| Compound | Symmetry | Case | Method | Remark | Result |
|---|---|---|---|---|---|
| BeAl2SiAs4 | I-42m | - | AM05 | - | computed smallest valence-to-conduction band gap at the same k-point 1.126 eV |
| MgIn3 | I4/mmm | same cell size and shape as TiIn3 | HISS | - | frequency of the lowest Γ-point optical mode (negative values denote imaginary frequencies) 72.93 cm^-1 |
| Nb5Sn | Cmmm | - | DFT-PBEsol | - | frequency of the lowest Γ-point optical mode (negative values denote imaginary frequencies) 89.48 cm^-1 |
| LuZr3 | P-6m2 | - | DFT-PBEsol | - | B_0 83 GPa |
| GaB3Sb2As2 | Cm | -2% uniaxial strain along [010] | PET-OMAD-S (machine-learned potential) | - | V/N 17.5 A^3/atom |
| ScInSb2Te6 | R3m | - | DFT (LDA) | - | computed band gap E_g 0.00 eV |
| Mo3Au2 | I4/mmm | - | SevenNet-l3i5 (machine-learned potential) | without LO-TO splitting | highest-frequency Γ mode without LO–TO splitting 255 cm^-1 |
| B3N2P | I-4m2 | - | PET-OMat-S (machine-learned potential) | - | frequency of the lowest Γ-point optical mode (negative values denote imaginary frequencies) 312.4 cm^-1; orientation-averaged phonon thermal conductivity at room temperature 155.7 W/(m·K); κ_ph(300 K) perpendicular to the c axis 182.6 W/(m·K); directionally averaged lattice thermal conductivity at room temperature without isotope scattering 170.8 W/(m·K) |